{"compound": "Ti4MoAl3", "space_group": "P4/mmm, No. 123", "method": "PET-OMat-S (machine-learned potential)", "elastic constant C44 [GPa]": 68.14, "Poisson's ratio (Hill average)": 0.363}
{"compound": "Ti3Pb", "space_group": "Pm-3m, No. 221", "method": "GGA-PBEsol", "elastic constant C44 [GPa]": 83.30, "Poisson's ratio (Hill average)": 0.382}
{"compound": "Al6PAs5", "space_group": "R3, No. 146", "method": "PET-MAD-S 1.6 (machine-learned potential)", "elastic constant C44 [GPa]": 33.31, "Poisson's ratio (Hill average)": 0.256, "Vickers hardness (empirical estimate) [GPa]": 6.231, "longitudinal speed of sound in a polycrystal [km/s]": 6.008, "transverse speed of sound in a polycrystal [km/s]": 3.442, "elastic Debye temperature [K]": 403.0}
{"compound": "Sc2AsS", "space_group": "R-3m", "method": "MACE-MPA-0 (machine-learned potential)", "elastic constant C44 [GPa]": 77.26, "Poisson's ratio (Hill average)": 0.208, "longitudinal speed of sound in a polycrystal [km/s]": 6.247, "transverse speed of sound in a polycrystal [km/s]": 3.792, "elastic Debye temperature [K]": 466.1}
{"compound": "RbYbSe2", "space_group": "P6_3/mmc, No. 194", "method": "PET-OMat-S (machine-learned potential)", "elastic constant C44 [GPa]": 20.14, "Poisson's ratio (Hill average)": 0.247, "longitudinal speed of sound in a polycrystal [km/s]": 3.385, "transverse speed of sound in a polycrystal [km/s]": 1.962, "elastic Debye temperature [K]": 208.2}
{"compound": "La2Ga2In2O", "space_group": "I4/mmm", "method": "MACE-MPA-0 (machine-learned potential)", "elastic constant C44 [GPa]": 6.99, "Poisson's ratio (Hill average)": 0.316, "longitudinal speed of sound in a polycrystal [km/s]": 3.044, "transverse speed of sound in a polycrystal [km/s]": 1.578, "elastic Debye temperature [K]": 179.2}
{"compound": "ZrTiSi2Se2", "space_group": "P4mm, No. 99", "method": "GGA-PBEsol", "elastic constant C44 [GPa]": 91.30, "Poisson's ratio (Hill average)": 0.217, "longitudinal speed of sound in a polycrystal [km/s]": 6.332, "transverse speed of sound in a polycrystal [km/s]": 3.808, "elastic Debye temperature [K]": 488.8}
{"compound": "Ag2CoSiTe4", "space_group": "I-42m, No. 121", "method": "MACE-MPA-0 (machine-learned potential)", "elastic constant C44 [GPa]": 16.94, "Poisson's ratio (Hill average)": 0.350, "longitudinal speed of sound in a polycrystal [km/s]": 3.173, "transverse speed of sound in a polycrystal [km/s]": 1.522, "elastic Debye temperature [K]": 165.8}
{"compound": "Zr2WC2", "space_group": "P4/mbm, No. 127", "method": "PET-MAD-S 1.6 (machine-learned potential)", "elastic constant C44 [GPa]": 97.49, "Poisson's ratio (Hill average)": 0.249, "longitudinal speed of sound in a polycrystal [km/s]": 6.108, "transverse speed of sound in a polycrystal [km/s]": 3.533, "elastic Debye temperature [K]": 495.9}
{"compound": "CaAuBi", "space_group": "P6_3/mmc, No. 194", "method": "GGA-PBEsol", "elastic constant C44 [GPa]": 17.35, "Poisson's ratio (Hill average)": 0.337, "longitudinal speed of sound in a polycrystal [km/s]": 2.858, "transverse speed of sound in a polycrystal [km/s]": 1.417, "elastic Debye temperature [K]": 159.1}
{"compound": "PdRuSi2", "space_group": "P4mm, No. 99", "method": "GGA-PBEsol", "elastic constant C44 [GPa]": 116.3}
{"compound": "Mg2Cd3S4Te", "space_group": "R3m, No. 160", "method": "PET-OMat-S (machine-learned potential)", "elastic constant C44 [GPa]": 12.85, "Poisson's ratio (Hill average)": 0.348, "longitudinal speed of sound in a polycrystal [km/s]": 4.191, "transverse speed of sound in a polycrystal [km/s]": 2.021, "elastic Debye temperature [K]": 225.5}